Task: estimate the ωB97M-V/C-PCM//B3LYP-D4 result for the reaction in which aqueous H<sub>2</sub>O<sub>2</sub> oxidizes the silicon–silicon bond of the Si(OH)<sub>3</sub>-Si(GeH<sub>3</sub>)<sub>3</sub> cluster model for SiGe (3 extra explicit H2O, [etchant] = 1 M, multistep oxidation pathway) (remark: this method missed its lab check; in ωB97M-V/SMD it lies below a neighboring minimum, so is no barrier from that side).
Answer: relative Gibbs energy of TS1 (Si-O bond forming and H transfer, 25 °C, separated reactants taken as zero) 75.6 kJ/mol

Q: What does r2SCAN give for an O atom (bonded to 2 In, 1 Ga and 1 Zn; 3.07 Å from the defect) at an O vacancy holding one H (charge +1; as H on metal; the missing O was bonded to 2 Ga and 1 Zn; nearest metals Ga at 1.8 Å, Zn at 1.9 Å, Ga at 2.8 Å, Ga at 3.2 Å and In at 3.5 Å) in a-InGaZnO (In:Ga:Zn = 10:1:1) (remark: such values missed their lab check; a learned potential made the glass)?
A: The ¹⁷O NMR quadrupolar coupling parameter C_Q is 4.19 MHz and the EFG tensor asymmetry is 0.78.

Q: What does rev-vdW-DF2//r²SCAN+rVV10 give for the reaction Sc* + H(Me2amd)(g) → Sc(Me2amd)* + H* (on O) (Me2amd = N,N'-dimethylacetamidinate) at a top Sc atom (originally bonded to 5 O) on clean bixbyite Sc<sub>2</sub>O<sub>3</sub>(111) (1.67 nm² surface cell) (remark: not checked against measurements; a state may be metastable)?
A: The reaction energy of the ligand's uptake is -1.48 eV.

Q: What does TASK give for oxygen vacancy with incorporated nitrogen near the interface between amorphous Al<sub>2</sub>O<sub>3</sub> and the amorphous In<sub>3</sub>GaZn<sub>2</sub>O<sub>8</sub> beneath it (in the amorphous Al<sub>2</sub>O<sub>3</sub>, 0.4 Å away from interface 2) (remark: one site in one model; includes a wider rearrangement of the stack; an unsure charge correction; the same calculation in HSE06 missed its lab check)?
A: The trap energy E<sub>T</sub> − E<sub>V</sub> for the +5/+4 transition, with respect to the a-In<sub>3</sub>GaZn<sub>2</sub>O<sub>8</sub> valence band is 0.26 eV.

Q: What does ωB97M-V/C-PCM//B3LYP-D4 give for the aqueous cleavage of the Si-H bond of Si-H on the dimer of a nine-atom cage cut from Si(100) and capped with H (a cluster model of silicon) by NH2O⁻ (3 additional explicit H₂O, etchant at 1 mol L⁻¹, associative reaction path) (remark: this method missed its lab check)?
A: The effective activation Gibbs energy at 25 °C (maximum rise above the lowest preceding minimum, reactants included) is 67.9 kJ/mol and the log10 of the pseudo-first-order Eyring rate constant per bond in s⁻¹ at 25 °C and 1 mol/L etchant is 0.9.

Task: estimate the PBEsol result for interstitial Pd in wurtzite ZnO (P63mc) (in the lowest form on its migration path) (remark: a rival form or path lies close; not checked against measurements).
Answer: P<sub>min</sub> (q = 0), lowest principal value of the elastic dipole tensor P<sub>ij</sub> (P > 0 for expansion) 13.5 eV, P<sub>2</sub> (q = 0), elastic dipole tensor eigenvalue with P<sub>1</sub> ≤ P<sub>2</sub> ≤ P<sub>3</sub> (positive for expansion) 17.1 eV and P<sub>1</sub> in the 0 charge state (elastic dipole principal values ordered P<sub>1</sub> ≥ P<sub>2</sub> ≥ P<sub>3</sub>, positive for dilatation of the crystal) 19.0 eV

Q: What does r²SCAN ΔSCF give for an In atom (with a share of the trapped electrons; neighbours O at 2.12, 2.14, 2.15 and 2.22 Å; nearest metal In at 2.81 Å; 2.49 Å from the defect) at an O vacancy holding one H (charge -1; as H on metal; the missing O was bonded to 3 In and 1 Zn; nearest metals Zn at 2.1 Å, In at 2.3 Å, In at 2.5 Å, In at 2.5 Å and In at 2.8 Å) in amorphous InGaZnO4 of low density (5.53 g/cm³) (remark: not checked against measurements; a learned potential made the glass; it may ionize in a larger cell; metals trap two of the electrons, and in HSE06 such forms are almost never as stable as charge +1; without the cell's charged background, about 0.2 eV higher per unit of positive charge)?
A: The core-electron binding energy shift ΔCEBE of In 3d from the In mean in the defect-free film is -0.40 eV.

Task: estimate the PBEsol result for the band of the bend of OH bonded to Si (mixed with the Si-O stretch of OH bonded to Si; the lower in wavenumber of 2 such; one mode per cell) at the reacting site after the step O-H* + HfCl4 → O-HfCl3* + HCl on β-Si<sub>3</sub>N<sub>4</sub>(0001) surface terminated with 6.0 OH and 6.0 NH per nm² (cell area 1.5 nm²) (remark: not checked against measurements; the product may have lower forms).
Answer: infrared intensity I<sub>⊥</sub> (per cell, field perpendicular to the surface plane) 23 km/mol

Task: estimate the PBEsol result for CuBe (Pm-3m) (under uniaxial tension along [110], all other stress components relaxed).
Answer: true tensile stress at 1% strain 2.11 GPa, true tensile stress at 2.5% strain 5.10 GPa and true tensile stress at 5% strain 10.2 GPa

Task: estimate the r²SCAN+rVV10 result for the removal of one surface atom as Mo(g) on H-covered Mo(100) at a coverage of 10.1 H atoms/nm², starting from the clean surface (0.79 nm² surface cell) (remark: not checked against measurements; an upper bound; r2SCAN+rVV10's magnetism here may be an artefact).
Answer: energy of removal at the most favourable site found, using surface ligands where any are needed 6.40 eV

Q: What does r²SCAN on r²SCAN+rVV10 geometries give for intact adsorbed MeNH2 on α-cristobalite SiO<sub>2</sub>(101) surface with 4.9 single silanol groups per nm² (adsorbed at a surface density of 0.61 × 10¹⁴ per cm²)?
A: The adsorption-induced vacuum level shift ΔE<sub>vac</sub> (relative to the surface without adsorbate) is -0.41 eV.

Task: estimate the RPBE on r²SCAN geometries result for Pt on Zr's site in ZrB2 (P6/mmm) (rich limits set by the pure elements or spontaneous vacancies, ignoring other compounds) (remark: not checked against measurements; may not be converged with the cell's size).
Answer: Pt impurity formation energy in the Zr-rich limit, referenced to bulk Pt 5.26 eV and Pt impurity formation energy in the B-rich limit, referenced to bulk Pt 2.27 eV

Task: estimate the G0W0@ωB97X-D3(BJ)//ωB97X-D3(BJ) result for gaseous Sn(NHMe)4 (name: tetrakis(methylamido)tin) (remark: not checked against measurements).
Answer: vertical ionization energy from occupied level 2 (counted from the HOMO, degenerate levels as one) 8.9 eV, vertical ionization energy from occupied level 3 (counted from the HOMO, degenerate levels as one) 9.7 eV, vertical ionization energy from occupied level 4 (counted from the HOMO, degenerate levels as one) 11.2 eV, vertical ionization energy from occupied level 5 (counted from the HOMO, degenerate levels as one) 12.0 eV, vertical ionization energy from occupied level 6 (counted from the HOMO, degenerate levels as one) 13.3 eV and vertical ionization energy from occupied level 7 (counted from the HOMO, degenerate levels as one) 13.7 eV

Task: estimate the LAK with a full core hole on r²SCAN geometries result for an O atom (neighbours Ga at 1.79 Å (which has 4 O), Ga at 1.80 Å (4 O)) in amorphous In-Ga-Zn oxide (In:Ga:Zn = 1:1:2) (defect-free, quenched sample 7, 1 eV broadening, energy scale calibrated to ZnO's measured peak) (remark: such values missed their lab check; a learned potential made the glass).
Answer: O K-edge onset energy (σ = 0.25 Mb) 531.73 eV, O K-edge XAS centroid (528–548 eV) 538.30 eV, energy position of peak 1 of 2 in the O K-edge X-ray absorption near-edge structure 534.5 eV and O K-edge XAS peak position (peak 2 of 2) 544.4 eV

Task: estimate the HSE06 + transition-state theory with a kT/h prefactor result for O vacancy in the vicinity of the a-HfO<sub>2</sub>/a-La<sub>2</sub>O<sub>3</sub> interface (2.3 Å into the amorphous HfO2 from interface 1, total charge +1, reaction: H in the O vacancy → the vacancy + H on a nearby anion) (remark: one path at one site in one model; not checked against measurements).
Answer: log10 of the forward rate constant (s⁻¹) from the ZPE-corrected barrier at 125 °C -31.2 and log10 of the forward rate constant (s⁻¹) from the ZPE-corrected barrier at 400 °C -12.9

Q: What does HSE06-D3(BJ)//r²SCAN+rVV10 give for the reaction ZrBr3* + F* + SiBr4(g) → ZrBr4* + SiFBr3(g) at a top Zr atom (originally bonded to 6 F; already out on the surface, 6.4 Å from its lattice site) on fluorine-terminated m-ZrO<sub>2</sub>(-111) with a F surface density of 18.0 nm⁻² (rebuilt surface structure, A<sub>cell</sub> = 1.33 nm²) (remark: not checked against measurements; a state may be metastable; the surface has many rebuilt forms, and lower ones may exist; the surface is metastable, as it has a lower form)?
A: The reaction energy of the ligand's uptake is -0.11 eV.

Task: estimate the PBEsol result for diffusion of the pair of substitutional Ag and a vacancy on Al sites along the Σ3 (112)[1-10] symmetric tilt grain boundary in L12 Al3Sc (remark: not checked against measurements).
Answer: barrier height for diffusive migration along [1-10] 1.03 eV, barrier height for diffusive migration along [11-1] 0.99 eV, lowest-direction migration energy relative to bulk -0.15 eV and migration barrier in the easiest direction minus the bulk's, plus the segregation energy -0.30 eV

Task: estimate the LDA result for wurtzite Al0.67Sc0.33N with Zn on 4.17% of the cation sites and O on 4.17% of the anion sites (stress-free, one quasi-random Al30Sc16Zn2N46O2 cell, lowest unconstrained path found for polarization reversal in 48 formula units) (remark: not checked against measurements).
Answer: transition-state energy for polarization switching, relative to the initial polar state 63.4 meV per formula unit

Q: What does PBEsol ΔSCF on r²SCAN+rVV10 geometries give for a C atom (in C2H6N; bonded to 3 H and N; one of 2 alike) of the adsorbed product of the step Ti(NMe2)4 → Ti(NMe2)3* + NMe2* on bare Si(100), with buckled dimers (p(2×2)) (coverage 0.85 per nm²) (remark: its lab check passed, but had no case like this; the product may have lower forms)?
A: The E<sub>B</sub>(C 1s) (adsorbate-free surface E<sub>vac</sub> = 0, calibrated to one experimental line) is 290.45 eV.

Task: estimate the HSE06 ΔSCF result for an O atom (bonded to 1 Si at 1.61 Å and 1 Hf at 2.00 Å with an angle of 130°; 4.9 Å from the defect's centre; 0.8 Å into the amorphous SiO2 from the interface) at an O vacancy with added 2 H (charge +2; 0.1 Å into the monoclinic HfO2 from the interface) in a stack of amorphous SiO<sub>2</sub> with a monoclinic HfO<sub>2</sub>(001) overlayer (remark: atoms' shifts narrowly missed their lab check; one small model of the interface).
Answer: ΔE<sub>B</sub>(O 1s) relative to the same atom in the defect-free system 0.49 eV

Q: What does HSE06 on r²SCAN+rVV10 geometries give for GaN (wurtzite), Ca content 16.7% and Sn content 16.7% of cation sites (zero external stress, random alloy modelled by one Ga<sub>32</sub>Ca<sub>8</sub>Sn<sub>8</sub>N<sub>48</sub> SQS) (remark: this method missed its lab check)?
A: The computed energy band gap (counting any defect levels) is 1.57 eV.

Task: estimate the HSE06 ΔSCF on r²SCAN geometries result for a complex of zirconium-site strontium and zirconium-site gallium in monoclinic zirconium oxide (charge -3, atom: Ga with 6 O at 1.87 to 2.24 Å, part of the defect) (remark: such values missed their lab check, which had only other elements).
Answer: Ga 2p BE shift referenced to the gallium-on-zirconium defect with charge -1 -0.53 eV

Q: What does ωB97M-V/SMD//B3LYP-D4 give for acid hydrolysis of the Ga–O bond in the Ga<sub>2</sub>O<sub>3</sub> cluster model GaF<sub>2</sub>(H<sub>2</sub>O)-OGa(OH)<sub>2</sub>(H<sub>2</sub>O) by aqueous H<sub>3</sub>O⁺ (3 additional explicit water molecules, 1 M etchant, hydrolysis) (remark: this method missed its lab check; the metal has fewer neighbors than in many solids, so may react far more easily than its film; the metal may hold too few waters; ωB97M-V's barriers on metals are below measured ones; forms with a further bridge, which can be much lower, were left out)?
A: The effective activation Gibbs energy at 25 °C (maximum rise above the lowest preceding minimum, reactants included) is 48.2 kJ/mol and the log10 of the pseudo-first-order Eyring rate constant per bond in s⁻¹ at 25 °C and 1 mol/L etchant is 4.3.

Task: estimate the HSE06-D3(BJ)//r²SCAN+rVV10 result for the etch step NF3(g) → F (on 1 Ti) + F (on 2 Ti) + NF (on 1 O), which frees NOF, with the surface's Ti-O and Ti-O parted (NF3 breaking its N-F bond) on bare anatase TiO<sub>2</sub> (101) slab (1.16 nm² surface cell) (remark: not checked against measurements).
Answer: barrier height measured from the adsorbed state 1.08 eV, transition state energy with respect to the separated reactants 0.73 eV, transition-state energy relative to the final state, E<sub>TS</sub> − E<sub>FS</sub> 4.37 eV and E<sub>a</sub>,overall (largest rise from any state to a later one) 1.08 eV

Q: What does r²SCAN+rVV10 give for the reaction BCl* → B* + Cl* (decomposition of an adsorbed fragment; the group's Cl moves to a surface Ge atom that is two bonds from its site) bridging the two atoms of one dimer (Ge and Ge) on otherwise clean Si(001)-2×1, with its top layer of Ge (2.36 nm² cell) (remark: not checked against measurements; the reference surface isn't in its lowest form)?
A: The reaction energy (to the product, at the best site found) is 0.24 eV.

Task: estimate the r²SCAN+rVV10 result for 6-layer MoS<sub>2</sub> with the layer registry AbA/BcB/CaC/BcB/AbA/BcB (bottom-up stacking notation, uppercase anions).
Answer: interlayer spacing between layers 1 and 2 from the bottom (nearest atomic planes) 3.103 angstrom, interlayer spacing between layers 2 and 3 from the bottom (nearest atomic planes) 3.095 angstrom, interlayer spacing between layers 3 and 4 from the bottom (nearest atomic planes) 3.094 angstrom, interlayer spacing between layers 4 and 5 from the bottom (nearest atomic planes) 3.096 angstrom and interlayer spacing between layers 5 and 6 from the bottom (nearest atomic planes) 3.105 angstrom

Task: estimate the r²SCAN-D4/SMD//B3LYP-D4 with 12 explicit outer waters result for the reduction [TeOF(OH)<sub>4</sub>]⁻ + 2 H⁺ + 2 e⁻ → [TeOF(OH)<sub>2</sub>]⁻ + 2 H<sub>2</sub>O in aqueous solution (remark: the method's mean absolute error on like measurements is 0.30 V; a species may have a lower form).
Answer: E°_red (vs. SHE) 0.90 V

Q: What does ωB97M-V//ωB97X-D3(BJ) give for the gas-phase protolysis AlH(CH3CH(CH3)O)(CH3) + H2 → AlH2(CH3CH(CH3)O) + CH4 (remark: this method missed its lab check on activation energies)?
A: The Δ‡H at 298 K (singlet PES, referenced to separated reactants) is 134.4 kJ/mol.

Task: estimate the r²SCAN with HSE06 band edges result for zinc-site rhodium in zinc-blende ZnSe.
Answer: lowest stable charge state -1 e

Q: What does HSE06 on r²SCAN geometries give for Al_Si at the Si core of the basal-plane 90° Shockley partial dislocation in carborundum (SiC) (P6<sub>3</sub>mc) (4H polytype, Burgers vector 1/3⟨1-100⟩, line along ⟨11-20⟩, glide plane (0001), core structure: glide set, with the single-period reconstruction, one defect per 12.3 Å of line) (remark: not checked against measurements)?
A: The most stable charge state at the dislocation core with the Fermi level at mid-gap is -1 e, the ground-state charge of the defect in bulk material away from the dislocation, E<sub>F</sub> at the middle of the band gap is -1 e and the (+1/-1) transition level above the bulk valence band maximum for the defect at the dislocation core is 1.36 eV.

Task: estimate the LAK on r²SCAN geometries result for an O atom (bonded to 1 In and 2 Ga; to 2 In and 2 Ga without the defect; 3.30 Å from the defect) at an O vacancy (charge 0; the missing O was bonded to 1 In and 2 Ga; nearest metals Ga at 1.4 Å, Ga at 1.5 Å, In at 3.3 Å, In at 3.4 Å and Ga at 3.5 Å) in a-InGaZnO (In:Ga:Zn = 1:2:1) (remark: such values missed their lab check; a learned potential made the glass; includes a lasting rearrangement of the glass).
Answer: ¹⁷O NMR quadrupolar coupling parameter C_Q 4.75 MHz

Task: estimate the HSE06 on r²SCAN geometries result for an O atom (bonded to 3 In and 1 Ga at 1.85 to 2.36 Å) (the lower in coupling of 2 such) in amorphous In-Ga oxide (In:Ga = 2:1) (defect-free, quenched sample 3) (remark: such values missed their lab check; a learned potential made the glass).
Answer: ¹⁷O NMR quadrupolar coupling parameter C_Q -2.70 MHz